First-principles data

* junction between In0.1875Ga0.8125As0.5625P0.4375 and In0.4375Al0.3125Ga0.25P grown on GaAs(001): HSE06 + spin-orbit coupling electron barrier from the first layer into the second 0.139 eV, hole barrier from the first layer into the second 0.485 eV, computed first layer's gap 1.52 eV, computed second layer's gap 2.15 eV
* junction between germanium and Ga0.6875In0.3125P grown on Ge(110): HSE06 + spin-orbit coupling (remark: this method failed a lab check: barrier for electrons) electron barrier from the first layer into the second 0.244 eV
* CdSe/ZnS0.25Te0.75 on ZnTe(001): HSE06 + spin-orbit coupling electron barrier from the first layer into the second 0.966 eV, hole barrier from the first layer into the second -0.699 eV, computed first layer's gap 1.38 eV, computed second layer's gap 1.65 eV
* junction between In0.5Ga0.5As0.9375P0.0625 and In0.375Al0.625As0.875P0.125 grown on InP(001): HSE06 + spin-orbit coupling electron barrier from the first layer into the second 0.690 eV, hole barrier from the first layer into the second 0.284 eV, computed first layer's gap 0.698 eV, computed second layer's gap 1.67 eV
* junction between indium arsenide and aluminum antimonide grown on InAs0.375P0.625(001): HSE06 + spin-orbit coupling electron barrier from the first layer into the second 1.18 eV, hole barrier from the first layer into the second -0.285 eV, computed first layer's gap 0.317 eV, computed second layer's gap 1.21 eV [observed: the interface of AlSb with InAs: conduction band offset 1.35 eV (AlSb's edge is the higher, 300 K), valence band offset 0.13 eV (AlSb's edge is the higher, (001) face)]
* junction between Cd0.5625Zn0.4375Se and Zn0.4375Hg0.5625Se grown on InP(001): HSE06 + spin-orbit coupling electron barrier from the first layer into the second -0.670 eV, hole barrier from the first layer into the second -0.324 eV, computed first layer's gap 1.68 eV, computed second layer's gap 0.690 eV
* junction between Ga0.125In0.875As and Al0.5Ga0.5As0.375Sb0.625 grown on In0.375Al0.625As(001): HSE06 + spin-orbit coupling electron barrier from the first layer into the second 1.12 eV, hole barrier from the first layer into the second -0.237 eV, computed first layer's gap 0.376 eV, computed second layer's gap 1.25 eV
* junction between Hg0.625Zn0.375S0.8125Te0.1875 and Zn0.0625Cd0.5Mg0.4375S grown on Zn0.0625Cd0.9375S(001): HSE06 + spin-orbit coupling electron barrier from the first layer into the second 1.03 eV, hole barrier from the first layer into the second 1.06 eV, computed first layer's gap 0.883 eV, computed second layer's gap 2.97 eV
* junction between Cd0.3125Zn0.6875Se and ZnTe0.25Se0.75 grown on Zn0.75Cd0.25Se(001): HSE06 + spin-orbit coupling electron barrier from the first layer into the second 0.389 eV, hole barrier from the first layer into the second -0.355 eV, computed first layer's gap 1.91 eV, computed second layer's gap 1.94 eV
* junction between GaSb0.8125As0.1875 and Al0.4375In0.5625As grown on In0.8125Ga0.1875As(001): HSE06 + spin-orbit coupling electron barrier from the first layer into the second -0.191 eV, hole barrier from the first layer into the second 0.731 eV, computed first layer's gap 0.561 eV, computed second layer's gap 1.10 eV
* junction between GaSb0.75As0.25 and aluminum arsenide grown on In0.28Al0.72As(001): HSE06 + spin-orbit coupling electron barrier from the first layer into the second -0.171 eV, hole barrier from the first layer into the second 1.28 eV, computed first layer's gap 0.695 eV, computed second layer's gap 1.80 eV
* junction between germanium and AlSb0.1875As0.8125 grown on GaAs(110): HSE06 + spin-orbit coupling (remark: this method failed a lab check: barrier for electrons) electron barrier from the first layer into the second -0.137 eV
* junction between cadmium telluride and Mg0.75Cd0.25Te grown on CdTe(001): HSE06 + spin-orbit coupling electron barrier from the first layer into the second 0.685 eV, hole barrier from the first layer into the second 0.477 eV, computed first layer's gap 1.27 eV, computed second layer's gap 2.43 eV
* junction between SrTi0.75Zr0.25O3 and strontium germanate grown on NdGaO3(001): a dielectric-dependent hybrid + spin-orbit coupling (remark: this method failed a lab check: barrier for electrons) electron barrier from the first layer into the second -1.36 eV
* junction between GaSb0.5As0.5 and aluminum arsenide grown on In0.0625Ga0.9375As(110): HSE06 + spin-orbit coupling electron barrier from the first layer into the second 0.0462 eV, hole barrier from the first layer into the second 1.22 eV, computed first layer's gap 0.717 eV, computed second layer's gap 1.99 eV
* Ge/Si0.84375Ge0.15625 on Si0.5Ge0.5(001): HSE06 + spin-orbit coupling electron barrier from the first layer into the second -0.546 eV, hole barrier from the first layer into the second 0.714 eV, computed first layer's gap 0.681 eV, computed second layer's gap 0.849 eV
* junction between In0.4375Ga0.5625As0.5625P0.4375 and In0.375Al0.375Ga0.25P grown on GaAs(001): HSE06 + spin-orbit coupling electron barrier from the first layer into the second 0.283 eV, hole barrier from the first layer into the second 0.543 eV, computed first layer's gap 1.28 eV, computed second layer's gap 2.11 eV
* junction between In0.375Ga0.625As0.75P0.25 and In0.375Al0.3125Ga0.3125P grown on GaAs0.8125P0.1875(001): HSE06 + spin-orbit coupling electron barrier from the first layer into the second 0.329 eV, hole barrier from the first layer into the second 0.721 eV, computed first layer's gap 1.12 eV, computed second layer's gap 2.17 eV
* junction between In0.375Ga0.625As0.125Sb0.875 and Al0.5Ga0.5As0.1875Sb0.8125 grown on GaSb(001): HSE06 + spin-orbit coupling electron barrier from the first layer into the second 0.514 eV, hole barrier from the first layer into the second 0.307 eV, computed first layer's gap 0.300 eV, computed second layer's gap 1.12 eV
* junction between In0.75Ga0.25As0.5625P0.4375 and In0.5625Al0.1875Ga0.25P grown on InP(001): HSE06 + spin-orbit coupling electron barrier from the first layer into the second 0.539 eV, hole barrier from the first layer into the second 0.200 eV, computed first layer's gap 0.894 eV, computed second layer's gap 1.63 eV
* junction between indium arsenide and AlSb0.9375As0.0625 grown on AlAs0.25Sb0.75(001): HSE06 + spin-orbit coupling electron barrier from the first layer into the second 1.30 eV, hole barrier from the first layer into the second -0.215 eV, computed first layer's gap 0.307 eV, computed second layer's gap 1.39 eV
* junction between Cd0.5Zn0.5Se and MgSe0.625S0.375 grown on Zn0.625Cd0.375Se(001): HSE06 + spin-orbit coupling electron barrier from the first layer into the second 0.976 eV, hole barrier from the first layer into the second 1.02 eV, computed first layer's gap 1.74 eV, computed second layer's gap 3.74 eV
* junction between potassium niobate and lead titanate grown on KNbO3(001): a dielectric-dependent hybrid + spin-orbit coupling (remark: this method failed a lab check: barrier for electrons) electron barrier from the first layer into the second 0.469 eV
* junction between In0.1875Al0.125Ga0.6875As and Al0.125Ga0.875As0.6875Sb0.3125 grown on GaAs(001): HSE06 + spin-orbit coupling electron barrier from the first layer into the second 0.229 eV, hole barrier from the first layer into the second -0.403 eV, computed first layer's gap 1.23 eV, computed second layer's gap 1.06 eV
* junction between Ga0.375In0.625As and In0.4375Al0.3125Ga0.25As0.625Sb0.375 grown on InP(001): HSE06 + spin-orbit coupling electron barrier from the first layer into the second 0.588 eV, hole barrier from the first layer into the second -0.244 eV, computed first layer's gap 0.536 eV, computed second layer's gap 0.880 eV
* junction between germanium and silicon grown on Si0.5Ge0.5(001): HSE06 + spin-orbit coupling electron barrier from the first layer into the second -0.674 eV, hole barrier from the first layer into the second 0.785 eV, computed first layer's gap 0.681 eV, computed second layer's gap 0.793 eV [observed: the interface of Ge with Si: valence band offset 0.17 eV (in size, Ge grown on crystalline Si, Ge likely amorphous, synchrotron photoemission); the interface of Si with Ge: conduction band offset 0.23 eV (in size, 298 K, n-Ge on p-Si heterojunction, capacitance-voltage)]
* junction between Ga0.6875In0.3125P and Mg0.9375Cd0.0625S grown on Ge(110): HSE06 + spin-orbit coupling (remark: this method failed a lab check: barrier for electrons) electron barrier from the first layer into the second 0.283 eV
* junction between Ge0.625Si0.375 and Sn0.125Ge0.875 grown on Si0.25Ge0.75(001): HSE06 + spin-orbit coupling electron barrier from the first layer into the second 0.0655 eV, hole barrier from the first layer into the second -0.595 eV, computed first layer's gap 0.869 eV
* junction between cadmium selenide and Mg0.5625Cd0.4375Se grown on ZnTe(001): HSE06 + spin-orbit coupling electron barrier from the first layer into the second 0.666 eV, hole barrier from the first layer into the second 0.371 eV, computed first layer's gap 1.38 eV, computed second layer's gap 2.42 eV
* junction between Ga0.3125Al0.6875N and Ga0.875Al0.125N grown on GaN(0001): HSE06 + spin-orbit coupling electron barrier from the first layer into the second -0.684 eV, computed first layer's gap 4.45 eV, computed second layer's gap 3.47 eV
* junction between In0.25Al0.375Ga0.375As and Ga0.9375Al0.0625As grown on GaAs(001): HSE06 + spin-orbit coupling electron barrier from the first layer into the second -0.0745 eV, hole barrier from the first layer into the second -0.0688 eV, computed first layer's gap 1.52 eV, computed second layer's gap 1.37 eV
* junction between zinc telluride and Al0.125In0.875P grown on InAs0.3125P0.6875(110): HSE06 + spin-orbit coupling (remark: this method failed a lab check: barrier for electrons) electron barrier from the first layer into the second -1.13 eV